DFT results

When Pb2NbIrO6 (space group P4/mmm) (P4/mmm order with 67% unlike pairs) is calculated with DFT-PBEsol, the DOS near E_F (about ±0.4 eV) is 0.175 states/eV per atom and the relative energy vs. Fm-3m ordering is 38.47 meV/atom. We ran DFT-r2SCAN on AgBi2F8 (space group C2/m) (at 10 GPa) and found that its DOS near E_F (about ±0.4 eV) is 0.453 states/eV per atom. When Sn₄Si₇C (space group Pm) (under biaxial strain of +2% in the (010) plane) is calculated with SCAN, the DOS near E_F (about ±0.4 eV) is 0.129 states/eV per atom. We ran GFN1-xTB (tight binding) on NbW3S7Se (space group P3m1) (at 1 GPa) and found that its DOS near E_F (about ±0.4 eV) is 0.300 states/eV per atom. When CoFeBi₂O₈ (space group Cmmm) is calculated with DFT-PBEsol (remark: doubtful: the run may have ended in a false, metastable or unconverged electronic or spin state), the DOS near E_F (about ±0.4 eV) is 0.480 states/eV per atom, the spin polarisation in the vicinity of the Fermi level is -46.57 % and the highest spin moment of any atom is 1.972 μ_B. When IrCr₂SbO₈ (space group Cmmm) (+1.5% [001] uniaxial strain, lateral dimensions fixed) is calculated with DFT-PBEsol, the DOS near E_F (about ±0.4 eV) is 0.275 states/eV per atom, the spin polarisation in the vicinity of the Fermi level is 76.39 %, the highest spin moment of any atom is 2.336 μ_B, the elastic strain energy is 3.201 meV/atom and the stress along the uniaxial loading direction (positive for tension) is 7.073 GPa. When BaVAs₂O₈ (space group C2/m) is calculated with DFT-PBEsol, the DOS near E_F (about ±0.4 eV) is 0.222 states/eV per atom, the spin polarisation in the vicinity of the Fermi level is 96.23 % and the highest spin moment of any atom is 0.943 μ_B. We ran r2SCAN+rVV10 on VZnHgGa (space group Pmma) and found that its DOS near E_F (about ±0.4 eV) is 0.427 states/eV per atom.